DFT results

RPBE gives MoW₃ [Fm3̄m] (remark: doubtful: it includes the strain energy of another functional's geometry) an energy of mixing from Mo and W in the Im-3m structure of 3.380 meV/atom.
EAM (force field) gives Mo₃W [Fm3̄m] an energy of mixing from Mo and W in the Im-3m structure of 1.707 meV/atom.